Computed values

formula  symmetry  system  expt.  method  remark  calculated band-gap energy [eV]
monoclinic Co5Si  P2/m  -  -  GGA-PBEsol  doubtful: it relaxed to a cell whose proportions differ from the given one's by over 8%  0.00
monoclinic AsScSe3  P21/m  -  -  r²SCAN  -  0.94
tetragonal N3V4  I4/mmm  -  -  GAM  -  0.00
rhombohedral Cl6HfHg  R-3  uniaxial [0001] strain of +3%  -  HSE  -  3.33
orthorhombic ordered K0.75Rb0.25F  Cmmm  -  -  r2SCAN+D4  -  6.73
tetragonal CsHgNaS2  I-4m2  -  -  HSE  -  1.82
orthorhombic BaFeO5Sr2  Immm  -  -  HSE  -  0.00
Ba2IrNiO6  Fm-3m  -  -  HSE  -  1.71
trigonal AlGa5P6  P31m  lattice parameters set to Ga5AlAs6 values  -  HSE  -  1.85
A15 AuV3  Pm-3n  biaxial ε∥ = +1.6%, (110) plane  unstrained AuV3 (A15, Pm-3n): band gap 0 eV (a metal, no gap)  r²SCAN  -  0.00
tetragonal MgPt2SrTi  I-4m2  -  -  optB86b-vdW  -  0.00
tetragonal TaTi3  I4/mmm  -  TaTi3 (phase not stated): band gap 0 eV (a metal, no gap)  HISS  -  0.00